Simulation summary

[LAK] ZrHfN2 in P-3m1: average DOS within approximately ±0.2 eV of the Fermi level = 0.261 states/eV per atom
[DFT-PBEsol] MgIr3 in Cmmm: average DOS within approximately ±0.2 eV of the Fermi level = 0.771 states/eV per atom, mean Fermi speed = 4.989 10⁵ m/s, GH = 140.5 GPa, aggregate Young's modulus Y (VRH) = 359.5 GPa, Drude plasma energy ħω_p averaged over directions = 7.021 eV, directionally averaged resistivity–mean free path product = 6.582 10⁻¹⁶ Ω m²